First-principles data

Compound; System; Functional; Remark; Infrared intensity (per cell, field normal to the surface) [km/mol]
(2×1) reconstruction of clean Si(001); "band of the Ge-Si stretch of SiH bonded to two Cl and Ge (mixed with the skeletal bend at SiH bonded to two Cl and Ge; one mode per cell) at the reacting site after the step SiH2Cl2(g) → SiHCl2* + H* (at the two atoms of one dimer (bare Ge and bare Ge)), computational cell 2.4 nm² in area"; r2SCAN+rVV10; "not checked against measurements; this method's intensities are noisy on Si and Ge, and weak ones by twofold or more; the product may have lower forms"; 0.0
amorphous SiO2 with 4.1 OH per nm²; "band of the Si-O stretch of O bonded to two Si (mixed with the O-Si stretch of SiH3 bonded to O; umbrella of SiH3 bonded to O; one mode per cell) at the reacting site before the step O-H* + O-SiH3* → (O)2SiH2* + H2 (earlier: SiH3(NiPr2) binds at O-H and loses NiPr2 as HNiPr2), 1.5 nm² cell"; rev-vdW-DF2; "not checked against measurements; one small patch, and a learned potential made the glass"; 47